Computed values

Calculations on the reaction SiMe2(nBu)(NMe2) → SiMe2(nBu)* + NMe2* (SiMe2(nBu)(NMe2) = butyl(dimethylamino)dimethylsilane) on amorphous Al2O3 with 7.2 OH per nm² (2.22 nm² cell, gas at 10 Pa) with transition-state theory on rev-vdW-DF2//r2SCAN+rVV10 (remark: this method missed its lab check on sticking probabilities; one patch of a glass that a learned potential made; the product can fall back, so it assumes a further step that takes 1 s; the slab has a lower form; with estimated vibrations) yield a log10 of the net rate per site in s⁻¹, ignoring competing reactions (150 °C) of -20.3, a log10 of the net rate per site in s⁻¹, ignoring competing reactions (250 °C) of -19.8, a log10 of the net rate per site in s⁻¹, ignoring competing reactions (350 °C) of -19.5 and a log10 of the net rate per site in s⁻¹, ignoring competing reactions (450 °C) of -19.2.

Calculations on the reaction O-H* + HfCp2Me2 → O-Hf(C5H5)2Me* + CH4 (HfCp2Me2 = bis(cyclopentadienyl)dimethylhafnium) on amorphous SiO2 with 4.1 OH per nm² (1.45 nm² cell, gas at 10 Pa) with transition-state theory on optB88-vdW//r2SCAN+rVV10 (remark: r2SCAN+rVV10 missed its lab check on sticking probabilities; a lower path may exist; one patch of a glass that a learned potential made; the slab has a lower form) yield a log10 of the net rate per site in s⁻¹, ignoring competing reactions (150 °C) of 4.1, a log10 of the net rate per site in s⁻¹, ignoring competing reactions (250 °C) of 4.1, a log10 of the net rate per site in s⁻¹, ignoring competing reactions (350 °C) of 4.1 and a log10 of the net rate per site in s⁻¹, ignoring competing reactions (450 °C) of 4.0.

Calculations on the reaction HfCp(NMe2)3 → C11H22HfN3* + H* (by C-H scission; HfCp(NMe2)3 = (cyclopentadienyl)tris(dimethylamido)hafnium) at a full inhibitor layer of bis(dimethylamino)dimethylsilane (bound by SiMe2(NMe2)2 → SiC6H17N2* + ½ H2; 1.9 per nm²), less one molecule per cell, on bare Ru(0001) (1.57 nm² cell, gas at 10 Pa) with transition-state theory on rev-vdW-DF2//r2SCAN+rVV10 (remark: not checked against measurements; assumes that the H is carried off; with estimated vibrations) yield a log10 of the net rate per site in s⁻¹, ignoring competing reactions (150 °C) of 4.1, a log10 of the net rate per site in s⁻¹, ignoring competing reactions (250 °C) of 3.2 and a log10 of the net rate per site in s⁻¹, ignoring competing reactions (350 °C) of 1.7.

Calculations on the reaction N-H* + MoCl5 → N-MoCl4* + HCl at a full inhibitor layer of acetic acid (bound by AcOH + NH2* → C2H3O2* + NH3; 4.3 per nm²), less one molecule per cell, on amorphous Si3N4 with 4.3 NH2 and 4.3 NH per 100 Å² of surface (1.16 nm² slab cell, gas phase at 10 Pa) with transition-state theory on rev-vdW-DF2//r2SCAN+rVV10 (remark: not checked against measurements; a higher saddle may lie on the way; from a constrained structure, not a true saddle; its edge-sharing tetrahedra may be unusually reactive; one patch of a glass that a learned potential made; the by-product is still bonded; the slab has a lower form; with estimated vibrations) yield a log10 of the net rate per site in s⁻¹, ignoring competing reactions (250 °C) of 3.4, a log10 of the net rate per site in s⁻¹, ignoring competing reactions (400 °C) of 2.3 and a log10 of the net rate per site in s⁻¹, ignoring competing reactions (550 °C) of 1.5.

With transition-state theory on r2SCAN+rVV10, we obtain for the reaction Hf(OiPr)4 → Hf(OiPr)3* + OiPr* (Hf(OiPr)4 = tetraisopropoxohafnium) at a full inhibitor layer of bis(dimethylamino)dimethylsilane (bound by SiMe2(NMe2)2 → SiC4H12N* + C2H6N*; 1.3 per nm²), less one molecule per cell, on bare W(110) (1.48 nm² cell, gas at 10 Pa) (remark: not checked against measurements; the product can fall back, so it assumes a further step that takes 1 s; with estimated vibrations) a log10 of the net rate per site in s⁻¹, ignoring competing reactions (150 °C) of -3.1, a log10 of the net rate per site in s⁻¹, ignoring competing reactions (250 °C) of -2.5 and a log10 of the net rate per site in s⁻¹, ignoring competing reactions (350 °C) of -2.1.

Calculations on the reaction O-H* + TiCl4 → O-TiCl3* + HCl at a full inhibitor layer of aniline (bound by aniline + OH* → C6H6N* + H2O; 2.7 per nm²) on a-TiO2 with an OH site density of 4.1 sites/nm² (1.46 nm² slab cell, gas phase at 10 Pa) with transition-state theory on optB88-vdW//r2SCAN+rVV10 (remark: not checked against measurements; one patch of a glass that a learned potential made; with estimated vibrations) yield a log10 of the net rate per site in s⁻¹, ignoring competing reactions (150 °C) of 2.9, a log10 of the net rate per site in s⁻¹, ignoring competing reactions (250 °C) of 4.2 and a log10 of the net rate per site in s⁻¹, ignoring competing reactions (350 °C) of 4.2.

Calculations on the reaction Hf(NMe2)4 → HfC8H24N4(H)* (in which the surface's O-H bond parts, with what it took from the surface in brackets; Hf(NMe2)4 = tetrakis(dimethylamido)hafnium) at a full inhibitor layer of bis(dimethylamino)dimethylsilane (bound by SiMe2(NMe2)2 + H* → SiC4H12N* + C2H7N; 1.7 per nm²) on a-HfO2 with an OH site density of 6.7 sites/nm² (1.19 nm² slab cell, gas phase at 10 Pa) with transition-state theory on HSE06-D3(BJ)//r2SCAN+rVV10 (remark: not checked against measurements; a product has no bond to the surface, and might desorb; one patch of a glass that a learned potential made; the product can fall back, so it assumes a further step that takes 1 s; with estimated vibrations) yield a log10 of the net rate per site in s⁻¹, ignoring competing reactions (150 °C) of -18.7, a log10 of the net rate per site in s⁻¹, ignoring competing reactions (250 °C) of -19.1 and a log10 of the net rate per site in s⁻¹, ignoring competing reactions (350 °C) of -19.4.

Calculations on the reaction Ru(EtCp)2 → C14H17Ru* + H* (by C-H scission, and then H2O leaves to the gas; Ru(EtCp)2 = bis(ethylcyclopentadienyl)ruthenium) at a full inhibitor layer of aniline (bound by aniline + OH* → C6H6N* + H2O; 3.6 per nm²), less one molecule per cell, on (0001) surface of wurtzite CoO bearing 5.7 bridging OH groups per square nanometre, representing cobalt native oxide (1.40 nm² slab cell, gas phase at 10 Pa) with transition-state theory on HSE06-D3(BJ)//r2SCAN+rVV10 (remark: not checked against measurements; an unconfirmed saddle; other bonds change too; the reference layer relaxed to a lower form; with estimated vibrations) yield a log10 of the net rate per site in s⁻¹, ignoring competing reactions (150 °C) of -18.1, a log10 of the net rate per site in s⁻¹, ignoring competing reactions (250 °C) of -14.1 and a log10 of the net rate per site in s⁻¹, ignoring competing reactions (350 °C) of -11.4.

Calculations on the reaction Mo(PhEt)2 → C16H19Mo* + H* (by C-H scission, on the surface's metal atoms; Mo(PhEt)2 = bis(ethylbenzene)molybdenum) at a full inhibitor layer of aniline (bound by aniline → C6H6N* + ½ H2; 4.5 per nm²), less one molecule per cell, on pristine TiN(100) (1.78 nm² slab cell, gas phase at 10 Pa) with transition-state theory on r2SCAN+rVV10 (remark: not checked against measurements; a structure isn't fully relaxed; assumes that the H is carried off; other bonds change too; with estimated vibrations) yield a log10 of the net rate per site in s⁻¹, ignoring competing reactions (150 °C) of -11.8, a log10 of the net rate per site in s⁻¹, ignoring competing reactions (250 °C) of -9.9 and a log10 of the net rate per site in s⁻¹, ignoring competing reactions (350 °C) of -8.5.

Calculations on the reaction Ru(tmm)(CO)3 → C7H5O3Ru* + H* (by C-H scission; Ru(tmm)(CO)3 = tricarbonyl(trimethylenemethane)ruthenium) at a full inhibitor layer of ethanol (bound by EtOH → C2H5O* + ½ H2; 5.9 per nm²) on bare (110) face of molybdenum (1.54 nm² slab cell, gas phase at 10 Pa) with transition-state theory on rev-vdW-DF2//r2SCAN+rVV10 (remark: not checked against measurements; an unconfirmed saddle; assumes that the H is carried off; the inhibitors move aside, over an unknown barrier; with estimated vibrations) yield a log10 of the net rate per site in s⁻¹, ignoring competing reactions (150 °C) of -5.5, a log10 of the net rate per site in s⁻¹, ignoring competing reactions (250 °C) of -5.0 and a log10 of the net rate per site in s⁻¹, ignoring competing reactions (350 °C) of -4.7.

Calculations on the reaction [C6H6N]* + HfCp2Cl2 → Cl* + [C6H6N]Hf(C5H5)2Cl (HfCp2Cl2 = dichlorobis(cyclopentadienyl)hafnium) at a full inhibitor layer of aniline (bound by aniline → C6H6N* + ½ H2; 5.4 per nm²), less one molecule per cell, on bare (111) face of copper (1.48 nm² slab cell, gas phase at 10 Pa) with transition-state theory on optB88-vdW//r2SCAN+rVV10 (remark: not checked against measurements; a surface atom is drawn up, over an unknown barrier; an inhibitor lifts off the surface, over an unknown barrier; an unconfirmed saddle; with estimated vibrations) yield a log10 of the net rate per site in s⁻¹, ignoring competing reactions (150 °C) of -21.3, a log10 of the net rate per site in s⁻¹, ignoring competing reactions (250 °C) of -17.0 and a log10 of the net rate per site in s⁻¹, ignoring competing reactions (350 °C) of -13.7.

Calculations on the reaction [C4H9S]* + HfCl4 → Cl* + [C4H9S]HfCl3 at a full inhibitor layer of butanethiol (bound by BuSH + OH* → C4H9S* + H2O; 5.6 per nm²), less one molecule per cell, on Cu2O(100) slab with 5.6 bridge-bonded OH per nm² (native Cu oxide model) (1.43 nm² slab cell, gas phase at 10 Pa) with transition-state theory on HSE06-D3(BJ)//r2SCAN+rVV10 (remark: not checked against measurements; from a constrained structure, not a true saddle; the true top may be higher; with estimated vibrations) yield a log10 of the net rate per site in s⁻¹, ignoring competing reactions (150 °C) of -20.3, a log10 of the net rate per site in s⁻¹, ignoring competing reactions (250 °C) of -16.5 and a log10 of the net rate per site in s⁻¹, ignoring competing reactions (350 °C) of -13.9.